Simulation summary

Y4Rh [I41/amd] was studied in DFT (r2SCAN), where its average volume of yttrium atoms by Bader partitioning equals 27.2 Å^3 and its average volume of rhodium atoms by Bader partitioning equals 39.7 Å^3.

orthorhombic IrCo14Fe [#38] was studied in DFT (r2SCAN), where its average volume of iron atoms by Bader partitioning equals 10.1 Å^3, its average volume of cobalt atoms by Bader partitioning equals 10.8 Å^3 and its average volume of iridium atoms by Bader partitioning equals 16.5 Å^3.

Within r²SCAN+rVV10, orthorhombic C8H12S2 [#64] is found to have an average volume of carbon atoms by Bader partitioning of 9.8 Å^3, an average volume of hydrogen atoms by Bader partitioning of 5.7 Å^3 and an average volume of sulfur atoms by Bader partitioning of 25.7 Å^3.

rhombohedral CsAtO3 [#160] was studied in DFT (r2SCAN), where its average volume of cesium atoms by Bader partitioning equals 31.7 Å^3, its average volume of astatine atoms by Bader partitioning equals 17.0 Å^3 and its average volume of oxygen atoms by Bader partitioning equals 16.2 Å^3.

orthorhombic Mn4LaSi2 [#65] was studied in DFT (r2SCAN), where its average volume of lanthanum atoms by Bader partitioning equals 21.7 Å^3, its average volume of manganese atoms by Bader partitioning equals 14.8 Å^3 and its average volume of silicon atoms by Bader partitioning equals 21.7 Å^3.

Within r²SCAN+rVV10, tetragonal In4TlCl5 [#87] is found to have an average volume of thallium atoms by Bader partitioning of 32.2 Å^3, an average volume of indium atoms by Bader partitioning of 30.6 Å^3 and an average volume of chlorine atoms by Bader partitioning of 32.4 Å^3.

Within DFT (r2SCAN), monoclinic In2AuPd6 [#12] is found to have an average volume of palladium atoms by Bader partitioning of 16.4 Å^3, an average volume of gold atoms by Bader partitioning of 18.2 Å^3 and an average volume of indium atoms by Bader partitioning of 14.8 Å^3.

Within r²SCAN+rVV10, monoclinic LiO8 [#10] is found to have an average volume of lithium atoms by Bader partitioning of 3.0 Å^3 and an average volume of oxygen atoms by Bader partitioning of 12.7 Å^3.